Simulation summary

Compound	Case	Theory	Remark	Result
reaction AlH3(N(CH3)3)* → AlH2(N(CH3)3)* + H* on Al-terminated Al3Ti(110) precovered with 17.9 Ti per nm²	periodic surface cell of 1.4 square nanometres	harmonic transition-state theory on r²SCAN+rVV10//rev-vdW-DF2	the same calculation in rev-vdW-DF2 missed its lab check on clean surfaces' barriers; may include the slab's own magnetism; the program warned about an electronic state; an adsorbed state may be short-lived; it may split as it lands; the surface itself rearranges; may be too fast, as any rise to the separated fragments isn't counted	log₁₀ of the forward rate constant k$_{f}$ (s⁻¹) at 200 °C 13.0; log₁₀ of the forward rate constant k$_{f}$ (s⁻¹) at 300 °C 13.1; log₁₀ of the forward rate constant k$_{f}$ (s⁻¹) at 400 °C 13.1
decomposition of SiH$_{3}$Cl* to SiH$_{3}$* + Cl* over Ni/Si-terminated NiSi(111) in the presence of coadsorbed PF$_{3}$ (2.6 nm⁻²)	periodic surface cell of 1.16 square nanometres	harmonic transition-state theory on RPBE//rev-vdW-DF2	an adsorbed state may be short-lived; the reactant is unbound in this method, so this means little	log₁₀ of the forward rate constant k$_{f}$ (s⁻¹) at 200 °C 3.8; log₁₀ of the forward rate constant k$_{f}$ (s⁻¹) at 300 °C 5.2; log₁₀ of the forward rate constant k$_{f}$ (s⁻¹) at 400 °C 6.2
adsorbed CHNH$_{2}$ → adsorbed CHNH + adsorbed H on η2-CuAl(001) with Al/Cu termination, lattice axes labelled so that b < c < a	-	harmonic transition-state theory on optB88-vdW//rev-vdW-DF2	the same calculation in rev-vdW-DF2 missed its lab check on barriers	log₁₀ of the forward rate constant k$_{f}$ (s⁻¹) at 200 °C 4.5; log₁₀ of the forward rate constant k$_{f}$ (s⁻¹) at 300 °C 6.1; log₁₀ of the forward rate constant k$_{f}$ (s⁻¹) at 400 °C 7.2; log10(k$_{rev}$/s⁻¹) at 300 °C, per site at unit coverages 2.2
BH$_{3}$* + F* → BH$_{2}$* + HF* over Mo(321) at an F precoverage of 10.8 per nm²	periodic surface cell of 1.11 square nanometres	harmonic transition-state theory on optB88-vdW//rev-vdW-DF2	the same calculation in rev-vdW-DF2 missed its lab check on clean surfaces' barriers; the layer rearranges into a higher form than its reference, and a lower one may exist	log₁₀(k$_{1}$/s⁻¹), forward step, per site with θ = 1 for each adsorbed reactant, T = 200 °C 0.5; log₁₀(k$_{1}$/s⁻¹), forward step, per site with θ = 1 for each adsorbed reactant, T = 300 °C 2.8; log₁₀(k$_{1}$/s⁻¹), forward step, per site with θ = 1 for each adsorbed reactant, T = 400 °C 4.5
reaction Zr(C$_{2}$H$_{5}$)Cl$_{3}$* → ZrCl$_{3}$* + C$_{2}$H$_{5}$* on Al-terminated D0₂₃-ZrAl$_{3}$(110)	-	harmonic transition-state theory on optB88-vdW//rev-vdW-DF2	the same calculation in rev-vdW-DF2 missed its lab check on barriers	log₁₀ of the forward rate constant k$_{f}$ (s⁻¹) at 200 °C 7.6; log₁₀ of the forward rate constant k$_{f}$ (s⁻¹) at 300 °C 8.8; log₁₀ of the forward rate constant k$_{f}$ (s⁻¹) at 400 °C 9.6; log10(k$_{rev}$/s⁻¹) at 300 °C, per site at unit coverages 10.9
reaction of adsorbed RuCl2(CO)3 with adsorbed O to give adsorbed RuCl2(CO)2 and adsorbed CO2 on Ru(0001) pre-covered with 10.1 O atoms per nm²	1.59 nm² cell	harmonic transition-state theory on optB88-vdW//rev-vdW-DF2	the same calculation in rev-vdW-DF2 missed its lab check on clean surfaces' barriers; the barrier may be too high, as the path starts above the reactants' lowest state; the barrier may be too low, as DFT didn't follow the whole path; a lower path may have been missed; DFT didn't follow the whole path; may be too fast, as any rise to the separated fragments isn't counted	log₁₀(k$_{1}$/s⁻¹), forward step, per site with θ = 1 for each adsorbed reactant, T = 200 °C -9.0; log₁₀(k$_{1}$/s⁻¹), forward step, per site with θ = 1 for each adsorbed reactant, T = 300 °C -5.1; log₁₀(k$_{1}$/s⁻¹), forward step, per site with θ = 1 for each adsorbed reactant, T = 400 °C -2.3
reaction Rh(C2H4)2(acac)* → Rh(CH3C(O)CHC(CH2)O)(C2H4)2* + H* on Rh(211) precovered with 4.5 Si per nm²	1.78 nm² cell, acac: acetylacetonate	harmonic transition-state theory on RPBE//rev-vdW-DF2	may be too fast, as any rise to the separated fragments isn't counted	log₁₀ of the forward rate constant k$_{f}$ (s⁻¹) at 200 °C 6.7; log₁₀ of the forward rate constant k$_{f}$ (s⁻¹) at 300 °C 7.8; log₁₀ of the forward rate constant k$_{f}$ (s⁻¹) at 400 °C 8.6; log10 of the probability of reaction per surface impingement from the gas at 300 °C -14.2
CH$_{3}$C* → CH$_{3}$* + C* on Ir(100)	-	harmonic transition-state theory on rev-vdW-DF2	this method missed its lab check on barriers	log₁₀ of the forward rate constant k$_{f}$ (s⁻¹) at 200 °C -2.2; log₁₀ of the forward rate constant k$_{f}$ (s⁻¹) at 300 °C 0.4; log₁₀ of the forward rate constant k$_{f}$ (s⁻¹) at 400 °C 2.3; log10(k$_{rev}$/s⁻¹) at 300 °C, per site at unit coverages 3.6
CHNC* → CH* + CN* on Co/Si-terminated CoSi$_{2}$(110)	-	harmonic transition-state theory on rev-vdW-DF2	this method missed its lab check on barriers	log₁₀ of the forward rate constant k$_{f}$ (s⁻¹) at 200 °C 1.5; log₁₀ of the forward rate constant k$_{f}$ (s⁻¹) at 300 °C 3.6; log₁₀ of the forward rate constant k$_{f}$ (s⁻¹) at 400 °C 5.1; log10(k$_{rev}$/s⁻¹) at 300 °C, per site at unit coverages 2.4
reaction AlH2(hfac)* → AlH(hfac)* + H* on Al/Cu-terminated θ-CuAl2(101)	hfac: hexafluoroacetylacetonate	harmonic transition-state theory on r²SCAN+rVV10//rev-vdW-DF2	the same calculation in rev-vdW-DF2 missed its lab check on barriers; the barrier may be too low, as DFT didn't follow the whole path	log₁₀ of the forward rate constant k$_{f}$ (s⁻¹) at 200 °C 9.9; log₁₀ of the forward rate constant k$_{f}$ (s⁻¹) at 300 °C 10.5; log₁₀ of the forward rate constant k$_{f}$ (s⁻¹) at 400 °C 10.9; log10(k$_{rev}$/s⁻¹) at 300 °C, per site at unit coverages 7.0; log10 of the probability of reaction per surface impingement from the gas at 300 °C 0.0
the reaction POF3* → PF3* + O* on Pt(111)	-	harmonic transition-state theory on optB88-vdW//rev-vdW-DF2	the same calculation in rev-vdW-DF2 missed its lab check on barriers; the barrier may be too low, as DFT didn't follow the whole path	log₁₀ of the forward rate constant k$_{f}$ (s⁻¹) at 200 °C 3.6; log₁₀ of the forward rate constant k$_{f}$ (s⁻¹) at 300 °C 4.9; log₁₀ of the forward rate constant k$_{f}$ (s⁻¹) at 400 °C 5.8; log10(k$_{rev}$/s⁻¹) at 300 °C, per site at unit coverages 6.7; log10 of the probability of reaction per surface impingement from the gas at 300 °C -7.5
CH$_{3}$NH* → CH$_{2}$NH* + H* on the Al-terminated Ni$_{2}$Al$_{3}$(10$\bar{1}$1) surface	-	harmonic transition-state theory on rev-vdW-DF2	this method missed its lab check on barriers; the barrier may be too low, as DFT didn't follow the whole path	log₁₀ of the forward rate constant k$_{f}$ (s⁻¹) at 200 °C 0.1; log₁₀ of the forward rate constant k$_{f}$ (s⁻¹) at 300 °C 2.4; log₁₀ of the forward rate constant k$_{f}$ (s⁻¹) at 400 °C 4.0; log10(k$_{rev}$/s⁻¹) at 300 °C, per site at unit coverages 1.9
Cl transfer to the surface (SiH$_{3}$Cl* → SiH$_{3}$* + Cl*) on the Si-terminated Mo$_{3}$Si(110) slab with a preadsorbed Br layer of 7.4 atoms nm⁻²	periodic surface cell of 1.35 square nanometres	harmonic transition-state theory on optB88-vdW//rev-vdW-DF2	the same calculation in rev-vdW-DF2 missed its lab check on clean surfaces' barriers; the layer rearranges into a higher form than its reference, and a lower one may exist	log₁₀ of the forward rate constant k$_{f}$ (s⁻¹) at 200 °C -4.8; log₁₀ of the forward rate constant k$_{f}$ (s⁻¹) at 300 °C -2.2; log₁₀ of the forward rate constant k$_{f}$ (s⁻¹) at 400 °C -0.4; log10 of the unblocked reaction probability per gas-surface encounter at 300 °C (no blocking by the layer) -14.4
dissociation of adsorbed SiClCH3 into adsorbed CH3 and SiCl on the Si-terminated Mo5Si3(110) surface	-	harmonic transition-state theory on optB88-vdW//rev-vdW-DF2	the same calculation in rev-vdW-DF2 missed its lab check on barriers	log₁₀ of the forward rate constant k$_{f}$ (s⁻¹) at 200 °C -4.3; log₁₀ of the forward rate constant k$_{f}$ (s⁻¹) at 300 °C -1.3; log₁₀ of the forward rate constant k$_{f}$ (s⁻¹) at 400 °C 0.8; log10(k$_{rev}$/s⁻¹) at 300 °C, per site at unit coverages 2.3
the reaction CH4* → CH3* + H* on Si-terminated NiSi2(111) precovered with 5.2 CH3 per nm²	1.15 nm² cell	harmonic transition-state theory on optB88-vdW//rev-vdW-DF2	the same calculation in rev-vdW-DF2 missed its lab check on clean surfaces' barriers	log₁₀ of the forward rate constant k$_{f}$ (s⁻¹) at 200 °C -8.1; log₁₀ of the forward rate constant k$_{f}$ (s⁻¹) at 300 °C -4.9; log₁₀ of the forward rate constant k$_{f}$ (s⁻¹) at 400 °C -2.7; log10(k$_{rev}$/s⁻¹) at 300 °C, per site at unit coverages -3.2; log10 of the unblocked reaction probability per gas-surface encounter at 300 °C (no blocking by the layer) -15.7
dissociation of adsorbed TaBr into adsorbed Ta and Br on the Al-terminated Al$_{3}$Ta(110) surface precovered with 2.9 I per nm²	periodic surface cell of 1.4 square nanometres	harmonic transition-state theory on rev-vdW-DF2	this method missed its lab check on clean surfaces' barriers; an adsorbed state may be short-lived	log₁₀ of the forward rate constant k$_{f}$ (s⁻¹) at 200 °C 8.6; log₁₀ of the forward rate constant k$_{f}$ (s⁻¹) at 300 °C 9.3; log₁₀ of the forward rate constant k$_{f}$ (s⁻¹) at 400 °C 9.8; log10(k$_{rev}$/s⁻¹) at 300 °C, per site at unit coverages 10.3
the reaction AlH3(N(CH3)3)* → AlH3* + N(CH3)3* on Al-terminated γ-TiAl(110) precovered with 7.3 Br per nm²	1.37 nm² cell	harmonic transition-state theory on RPBE//rev-vdW-DF2	the surface itself rearranges; the layer rearranges into a lower form than its reference; an adsorbed state may be short-lived; it may split as it lands; the layer has a lower arrangement that the search missed; the barrier may be too high, as the path starts above the reactants' lowest state; the saddle has no imaginary mode on a rigid slab; counts from the reactant's rearranged layer; the top may be too high, as its layer is in a higher form than the reactant's; may include a further rebuilding of the surface; may be too fast, as any rise to the separated fragments isn't counted	log₁₀ of the forward rate constant k$_{f}$ (s⁻¹) at 200 °C 2.5; log₁₀ of the forward rate constant k$_{f}$ (s⁻¹) at 300 °C 4.4; log₁₀ of the forward rate constant k$_{f}$ (s⁻¹) at 400 °C 5.7
the reaction RuO(OH)* → RuO* + OH* on Al/Ru-terminated RuAl(110)	-	harmonic transition-state theory on optB88-vdW//rev-vdW-DF2	the same calculation in rev-vdW-DF2 missed its lab check on barriers	log₁₀ of the forward rate constant k$_{f}$ (s⁻¹) at 200 °C 6.4; log₁₀ of the forward rate constant k$_{f}$ (s⁻¹) at 300 °C 7.6; log₁₀ of the forward rate constant k$_{f}$ (s⁻¹) at 400 °C 8.4; log10(k$_{rev}$/s⁻¹) at 300 °C, per site at unit coverages 9.0
reaction WCp2* → W(Cp)* + (Cp)* on W(110)	-	harmonic transition-state theory on rev-vdW-DF2	this method missed its lab check on barriers; an adsorbate's ring lies on the surface, and has nearly left its metal	log₁₀ of the forward rate constant k$_{f}$ (s⁻¹) at 200 °C 2.9; log₁₀ of the forward rate constant k$_{f}$ (s⁻¹) at 300 °C 4.7; log₁₀ of the forward rate constant k$_{f}$ (s⁻¹) at 400 °C 6.0
Co(Me-amd)(a) + O(a) → Co(a) + CH$_{3}$NC(CH$_{3}$)(O)NCH$_{3}$(a) on Co(0001)	Me-amd: N,N'-dimethylacetamidinate	harmonic transition-state theory on optB88-vdW//rev-vdW-DF2	the same calculation in rev-vdW-DF2 missed its lab check on barriers	log₁₀(k$_{1}$/s⁻¹), forward step, per site with θ = 1 for each adsorbed reactant, T = 200 °C -5.7; log₁₀(k$_{1}$/s⁻¹), forward step, per site with θ = 1 for each adsorbed reactant, T = 300 °C -2.6; log₁₀(k$_{1}$/s⁻¹), forward step, per site with θ = 1 for each adsorbed reactant, T = 400 °C -0.3; log10(k$_{rev}$/s⁻¹) at 300 °C, per site at unit coverages 10.1
the reaction MoO2Br2* + SiI3* → MoO2Br* + SiBrI3* on Mo/Si-terminated tetragonal MoSi2(110)	-	harmonic transition-state theory on RPBE//rev-vdW-DF2	a much lower path may exist	log₁₀(k$_{1}$/s⁻¹), forward step, per site with θ = 1 for each adsorbed reactant, T = 200 °C -0.2; log₁₀(k$_{1}$/s⁻¹), forward step, per site with θ = 1 for each adsorbed reactant, T = 300 °C 2.1; log₁₀(k$_{1}$/s⁻¹), forward step, per site with θ = 1 for each adsorbed reactant, T = 400 °C 3.8; log10(k$_{rev}$/s⁻¹) at 300 °C, per site at unit coverages 7.1
the reaction HfH(NH2)CpCl* → Hf(NH2)CpCl* + H* on Hf/N-terminated HfN(100)	-	harmonic transition-state theory on RPBE//rev-vdW-DF2	-	log₁₀ of the forward rate constant k$_{f}$ (s⁻¹) at 200 °C 3.9; log₁₀ of the forward rate constant k$_{f}$ (s⁻¹) at 300 °C 5.6; log₁₀ of the forward rate constant k$_{f}$ (s⁻¹) at 400 °C 6.8; log10(k$_{rev}$/s⁻¹) at 300 °C, per site at unit coverages 9.7
dissociation of NH$_{2}$* into NH* and H* on the Si-terminated HfSi(210) surface (lattice parameters b < c < a)	-	harmonic transition-state theory on RPBE//rev-vdW-DF2	-	log₁₀ of the forward rate constant k$_{f}$ (s⁻¹) at 200 °C 2.9; log₁₀ of the forward rate constant k$_{f}$ (s⁻¹) at 300 °C 4.7; log₁₀ of the forward rate constant k$_{f}$ (s⁻¹) at 400 °C 5.9; log10(k$_{rev}$/s⁻¹) at 300 °C, per site at unit coverages 0.5
decomposition of AlH(CH$_{3}$)$_{2}$* to Al(CH$_{3}$)$_{2}$* + H* over Al/Sc-terminated Al$_{3}$Sc(111) in the presence of coadsorbed CH$_{3}$ (8.6 nm⁻²)	periodic surface cell of 1.16 square nanometres	harmonic transition-state theory on RPBE//rev-vdW-DF2	-	log₁₀ of the forward rate constant k$_{f}$ (s⁻¹) at 200 °C -3.3; log₁₀ of the forward rate constant k$_{f}$ (s⁻¹) at 300 °C -0.7; log₁₀ of the forward rate constant k$_{f}$ (s⁻¹) at 400 °C 1.2; log10(k$_{rev}$/s⁻¹) at 300 °C, per site at unit coverages 3.7; log10 of the unblocked reaction probability per gas-surface encounter at 300 °C (no blocking by the layer) -18.3
surface reaction Si$_{3}$H$_{8}$* → SiH$_{3}$SiHSiH$_{3}$* + H* on silicon-terminated TaSi$_{2}$(10$\bar{1}$2) precovered with 3.9 N(CH$_{3}$)$_{2}$/nm²	periodic surface cell of 1.53 square nanometres	harmonic transition-state theory on optB88-vdW//rev-vdW-DF2	the same calculation in rev-vdW-DF2 missed its lab check on clean surfaces' barriers; an adsorbed state may be short-lived; it may split as it lands; the saddle has no imaginary mode on a rigid slab; the layer rearranges into a higher form than its reference, and a lower one may exist; the saddle is mainly another motion than the bond's breaking	log₁₀ of the forward rate constant k$_{f}$ (s⁻¹) at 200 °C -2.4; log₁₀ of the forward rate constant k$_{f}$ (s⁻¹) at 300 °C -0.3; log₁₀ of the forward rate constant k$_{f}$ (s⁻¹) at 400 °C 1.1
the reaction SiI3N(CH3)2* → SiI2N(CH3)2* + I* on Si-terminated ZrSi2(021) (axes c < a < b)	-	harmonic transition-state theory on rev-vdW-DF2	this method missed its lab check on barriers	log₁₀ of the forward rate constant k$_{f}$ (s⁻¹) at 200 °C 12.1; log₁₀ of the forward rate constant k$_{f}$ (s⁻¹) at 300 °C 12.1; log₁₀ of the forward rate constant k$_{f}$ (s⁻¹) at 400 °C 12.2; log10(k$_{rev}$/s⁻¹) at 300 °C, per site at unit coverages -2.5; log10 of the probability of reaction per surface impingement from the gas at 300 °C 0.0
reaction Ni(CH2CHCH2)2* → Ni(CH2CHCH2)* + CH2CHCH2* on Ni-terminated δ-Ni2Si(100) (axes b < a < c) precovered with 22.9 Ni per nm²	periodic surface cell of 1.05 square nanometres	harmonic transition-state theory on rev-vdW-DF2	this method missed its lab check on clean surfaces' barriers; close to its periodic image, so may depend on the cell's size; an adsorbed state may be short-lived; no saddle, as the path falls straight to the products; may be too fast, as any rise to the separated fragments isn't counted	log₁₀ of the forward rate constant k$_{f}$ (s⁻¹) at 200 °C 11.0; log₁₀ of the forward rate constant k$_{f}$ (s⁻¹) at 300 °C 11.2; log₁₀ of the forward rate constant k$_{f}$ (s⁻¹) at 400 °C 11.4
the reaction AlH3(N(CH3)3)* → AlH3* + N(CH3)3* on Al/Ni-terminated NiAl(110) precovered with 1.2 iPr-amd per nm²	1.64 nm² cell, iPr-amd: N,N'-diisopropylacetamidinate	harmonic transition-state theory on rev-vdW-DF2	this method missed its lab check on clean surfaces' barriers; only an estimate, as no saddle converged; may be too fast, as any rise to the separated fragments isn't counted	log₁₀ of the forward rate constant k$_{f}$ (s⁻¹) at 200 °C 6.2; log₁₀ of the forward rate constant k$_{f}$ (s⁻¹) at 300 °C 7.7; log₁₀ of the forward rate constant k$_{f}$ (s⁻¹) at 400 °C 8.7; log10 of the unblocked reaction probability per gas-surface encounter at 300 °C (no blocking by the layer) 0.0
decomposition of adsorbed Mo(NH$_{3}$)I$_{3}$ to adsorbed MoI$_{3}$ and NH$_{3}$ over the Mo/N-terminated (001) surface of β-Mo$_{2}$N	-	harmonic transition-state theory on RPBE//rev-vdW-DF2	close to its periodic image, so may depend on the cell's size; no saddle, as the path falls straight to the products; further bonds break past the saddle	log₁₀ of the forward rate constant k$_{f}$ (s⁻¹) at 200 °C 12.3; log₁₀ of the forward rate constant k$_{f}$ (s⁻¹) at 300 °C 12.4; log₁₀ of the forward rate constant k$_{f}$ (s⁻¹) at 400 °C 12.5